Computed values

Crystal	Space group	Functional	Remark	Result
PbZnZr2O6	P4/mmm	HSE06@PBE	doubtful: the step to a band edge, which was taken from another method's bands, may not hold here	calculated energy gap 1.14 eV
VPd3	Pm-3m	DFT (PBEsol)	-	ΔH_f -0.24 eV per atom